First-principles data

[DFT-r2SCAN] C_O near the a-SiO2/a-InGaZnO4 interface, 1.7 Å from interface 1 on the amorphous InGaZnO4 side (remark: one site in one model; one charge is only metastable; includes a wider rearrangement of the stack; an unsure charge correction; its depth differs with its charge; the same calculation in HSE06 missed its lab check): (+6/+5) charge transition level above the VBM of amorphous InGaZnO4 = 2.94 eV